With PET-MAD-S 1.6+D3(BJ) (machine-learned potential), we obtain for tetragonal In7NP6 (I-4m2, no. 119) a shear modulus (Hill average) of 33.45 GPa, a Young's modulus (Hill average) of 87.29 GPa, an elastic constant C11 of 128.4 GPa, an elastic constant C12 of 35.00 GPa, an elastic constant C13 of 60.73 GPa and an elastic constant C33 of 101.4 GPa.

With SevenNet-l3i5 (machine-learned potential), we obtain for trigonal magnesium mercury zinc telluride (MgHg2Zn3Te6) (P3m1, no. 156) a shear modulus (Hill average) of 13.98 GPa, a Young's modulus (Hill average) of 37.23 GPa, an elastic constant C11 of 54.31 GPa, an elastic constant C12 of 29.59 GPa, an elastic constant C13 of 23.00 GPa and an elastic constant C33 of 71.76 GPa.

With GGA-PBEsol, we obtain for cubic intermetallic VAu3 (Pm-3m, no. 221) (remark: doubtful) a shear modulus (Hill average) of 24.12 GPa, a Young's modulus (Hill average) of 68.95 GPa, a Poisson's ratio (Hill average) of 0.429, a longitudinal speed of sound in a polycrystal of 3.477 km/s, a transverse speed of sound in a polycrystal of 1.225 km/s and an elastic Debye temperature of 162.6 K.

Calculations on monoclinic C6Br6 (P21/c, no. 14) (at the lattice parameters of C6Cl6) with r²SCAN+D3(BJ) yield a shear modulus (Hill average) of 16.15 GPa, a Young's modulus (Hill average) of 42.18 GPa and a Poisson's ratio (Hill average) of 0.306.

Calculations on Mg6SiGe3 (Imma) with SevenNet-l3i5 (machine-learned potential) yield a shear modulus (Hill average) of 12.68 GPa, a Young's modulus (Hill average) of 35.18 GPa, a highest zone-centre vibration of the computed cell of 258.8 cm⁻¹, an energy relative to the Amm2 order of 0.778 meV/atom, a Poisson's ratio (Hill average) of 0.388 and a longitudinal speed of sound in a polycrystal of 4.604 km/s.

Calculations on triclinic K2H4SnS2O10 (P-1, no. 2) with MACE-MPA-0 (machine-learned potential) yield a shear modulus (Hill average) of 7.53 GPa, a Young's modulus (Hill average) of 20.35 GPa, a Poisson's ratio (Hill average) of 0.351, a longitudinal speed of sound in a polycrystal of 3.533 km/s, a transverse speed of sound in a polycrystal of 1.694 km/s and an elastic Debye temperature of 234.5 K.

With PET-OMat-S (machine-learned potential), we obtain for tetragonal intermetallic RuCoCuAl (P4mm, no. 99) a shear modulus (Hill average) of 64.78 GPa, a Young's modulus (Hill average) of 172.8 GPa, an elastic constant C11 of 192.4 GPa, an elastic constant C12 of 161.9 GPa, an elastic constant C13 of 157.7 GPa and an elastic constant C33 of 230.5 GPa.

With SevenNet-l3i5 (machine-learned potential), we obtain for tetragonal barium scandium selenide (Ba2ScSe4) (I4/mmm, no. 139) a shear modulus (Hill average) of 11.48 GPa, a Young's modulus (Hill average) of 31.25 GPa, an elastic constant C11 of 69.72 GPa, an elastic constant C12 of 17.13 GPa, an elastic constant C13 of 23.59 GPa and an elastic constant C33 of 70.07 GPa.